Y-Mo co-doped m-ZrO$_2$ (P21/c), 6.25 cat% Y and 3.12 cat% Mo, stress-free, Zr$_{29}$Y$_2$MoO$_{64}$ SQS supercell, one configuration by DFT-HSE06 (remark: not checked against measurements) -> minimum pseudocubic lattice parameter 5.162 Å, intermediate pseudo-cubic cell parameter 5.203 Å, maximum pseudocubic lattice parameter 5.342 Å
initially unpassivated cubic TaN(100) with oxygen adsorbed to an areal density of 5.2 atoms/nm², reaction O(g) → O(surface), cell area 0.77 nm² by rev-vdW-DF2//r²SCAN+rVV10 (remark: not checked against measurements; a rebuilt layer, which a real surface needn't reach; the starting surface has a lower form) -> mean energy of reaction for building up this coverage from zero -7.05 eV
Si, (Bi$_\text{Si}$–Bi$_\text{Si}$) defect complex, total spin moment of 0 μB in the +2 charge state and 1 μB in the +1 charge state by DFT-r2SCAN (remark: one charge is never the lowest (negative U); the pair isn't bound at some charges; depends on the cell's size; such values missed their lab check) -> reorganisation energy λ for q = +2, starting at the q = +1 equilibrium geometry 0.01 eV, Huang-Rhys parameter for charge state +2, from the relaxed geometry of charge state +1 0.44, effective phonon energy at charge +2, +2/+1 configuration coordinate 26 meV, reorganisation energy λ for q = +1, starting at the q = +2 equilibrium geometry 0.01 eV, Huang-Rhys parameter for charge state +1, from the relaxed geometry of charge state +2 0.43, effective phonon energy at charge +1, +2/+1 configuration coordinate 25 meV
third transition state in the aqueous cleavage of the Si-N bond of Si(OSiH3)2(NH2)-NHSiH3 (a cluster model of silicon oxynitride) by HF with H3PO4, 3 further explicit waters, etchant at 1 mol/L, its parts already together, associative path; at this point: Si-F forms and H transfer by ωB97M-V/SMD//B3LYP-D4 -> Wiberg bond index of the Si–N bond to the leaving group 0.47, IAO-derived charge of the silicon center 1.83 e, IAO atomic charge on the departing N atom -0.92 e, Wiberg bond order of the Si–F bond being formed 0.06
wurtzite AlN (P63mc), B on Al's site next to Zr on Al's site, charge 0, spin 1/2, about C1 symmetry, nucleus: Zr with 5 N at 2.08 to 2.77 Å, part of the defect and with the most spin by PBEsol on HSE06 geometries -> net unpaired spin inside the atomic Voronoi polyhedron 0.492 electrons
interstitial F in amorphous In2O3, charge -1, as a fluoride ion, with F bonded to In at 2.21 Å, In at 2.22 Å, In at 2.44 Å by DFT-r2SCAN (remark: a learned potential made the glass) -> highest local vibrational mode frequency of the defect (harmonic, frozen host) 363 cm^-1, Bader effective charge of that F -0.80 e
a free-standing (210) film of 12 cation layers cut from antipolar orthorhombic (Pbca) ZrO2, indexed on a 10.1 × 5.3 × 5.1 Å cell, bare by r²SCAN on r²SCAN+rVV10 geometries (remark: not checked against measurements) -> surface energy σ (mean of both faces) 1.64 J/m2, E − E(bulk monoclinic P21/c) 354.8 meV per cation, polymorph energy of the bulk from which the slab was cut, measured from the monoclinic (P21/c) bulk 39.8 meV per cation, abs. face-to-face vacuum-level offset 0.00 eV
lone Co adatom on 3% biaxially compressed Al(111) by RPBE (remark: the same calculation in r2SCAN+rVV10 missed its lab check on metal adatoms; the adatom is metastable, as it's lower once it enters or rearranges the surface; functionals disagree on its spin) -> energy of adsorption from the free atom (negative for stable adsorption) -3.016 eV
InGaZnO$_4$ (P2/m), (N$_\text{O}$–Li$_\text{Zn}$) defect complex, cation-ordered model, O sublattice site surrounded by 2 Ga + 2 Zn at 2.03 Å on average, spin moment 0 μB at charge 0 and 1 μB at charge -1, higher-energy local minimum at charge 0 by DFT-r2SCAN (remark: one charge is never the lowest (negative U); a lower electronic state was found; one charge would lose its carrier to a band; such values missed their lab check) -> photoluminescence linewidth at 0 K for recombination of a conduction-band electron with the defect in charge state 0 0.38 eV
β-Si3N4(0001) with 6.0 OH and 6.0 NH per nm², F atom (bonded to W; one of 5 alike) of intact adsorbed WF6, coverage 0.67 per nm² by r²SCAN on r²SCAN+rVV10 geometries (remark: the surface is metastable, as it has a lower form; a bond of the surface opens; less sure, as electrons probably drifted into a level that the hole pulls down) -> Bader charge on F in the core-hole state, including the charge of the hole 0.04 e, Bader electron gain ΔN of the adsorbate in response to core ionization (overestimates the transferred charge) 0.17
thermal ALD of Co on Co(0001) from Co(Me-amd)2, then AlH3(N(CH3)3), doses: 10 Pa for 2 s then 100 Pa for 10 s, with 5 s purges, Me-amd: N,N'-dimethylacetamidinate by a mean-field microkinetic model on r²SCAN+rVV10//rev-vdW-DF2 (worse than guessing on published processes) (remark: this model missed its lab check; the model has no sink for the precursor's carbon, so any that stays limits growth; the precursor may be bound too weakly, as this method favours another spin; saturation is unsure, as dense layers rebuild the surface; the cycles deposit an excess of the co-reactant's metal, off the film's composition, with solid AlN favoured; the co-reactant alone keeps depositing its own metal) -> net Co loading per cycle at T = 400 °C 1.4 atoms/nm²
Ca,W-codoped polar orthorhombic ZrO$_2$ (Pca2₁) with 3.12% Ca and 3.12% W on the cation sites, σ = 0, Zr$_{30}$CaWO$_{64}$ SQS (one configuration), lowest path found for P reversal of 32 f.u., no constraint on the path by HSE06 on r²SCAN+rVV10 geometries (remark: not checked against measurements) -> polarization switching barrier 14.7 meV per formula unit
O dangling bond (backed by two Al) with F in place of the O near the interface of amorphous Al2O3 on monolayer MoS2, 1.7 Å into the a-Al$_2$O$_3$ from interface 1 by HSE06+D3(BJ) (remark: one site in one model; not checked against measurements) -> passivation reaction energy (negative if exothermic) exchanging atoms with F2 molecules and O2 molecules (Fermi level at mid-gap of monolayer MoS2) -2.71 eV
N$_2$O* dissociation to NO* + N* on CO/Ru(0001) with 9.8 CO species/nm², A = 1.02 nm² by harmonic transition-state theory on rev-vdW-DF2 (remark: this method missed its lab check on clean surfaces' barriers; the barrier may be too high, as the path starts above the reactants' lowest state) -> lg(k$_{fwd}$/s⁻¹) at 200 °C 10.1, lg(k$_{fwd}$/s⁻¹) at 300 °C 10.4, lg(k$_{fwd}$/s⁻¹) at 400 °C 10.6, base-10 logarithm of the per-site reverse rate constant in s⁻¹ at 300 °C and unit coverages -3.5, log10 of the reactive sticking probability at 300 °C, assuming no blocking by the layer 0.0
O vacancy near the interface of SiO$_2$ on Si-strained Si$_{0.75}$Ge$_{0.25}$(001), 5.7 Å into the amorphous SiO2 from interface 1, total charge 0, reaction: Si-Si + HF → Si-F + H-Si by DFT-r2SCAN (remark: one path at one site in one model; the reactants have a lower arrangement; not checked against measurements) -> E$_{TS}$ − E$_{IS}$ 1.21 eV, reaction energy ΔE$_r$ (E$_{FS}$ − E$_{IS}$) -2.55 eV
α-Al$_2$O$_3$, (Si$_\text{Al}$–Ca$_\text{Al}$) defect complex, lowest-energy configuration for each charge state by DFT-HSE06 (remark: the supercell may bias an open shell's anisotropy; not checked against measurements) -> CTL (+1/0) referenced to the valence band edge, cell volume changed hydrostatically by -1.5% 0.694 eV, CTL (+1/0) referenced to the valence band edge, cell volume changed hydrostatically by +1.5% 0.726 eV, defect level E(+1/0) − E$_v$, (001) biaxial strain of -2% 0.706 eV, defect level E(+1/0) − E$_v$, (001) biaxial strain of +2% 0.514 eV, thermodynamic transition level (+1/0) relative to the valence band maximum, uniaxial stress along [100] giving -1% strain, energetically preferred orientation 0.728 eV, thermodynamic transition level (+1/0) relative to the valence band maximum, uniaxial stress along [100] giving +1% strain, energetically preferred orientation 0.703 eV